{"compound": "NiCa2TeO6", "space_group": "P2_1/c", "method": "r²SCAN+U", "maximum on-site magnetic moment [Bohr magnetons]": 1.71, "saturation magnetic polarisation Js [T]": 0.00, "energy of the lowest non-ferromagnetic order relative to the ferromagnetic state [meV per magnetic atom]": -5}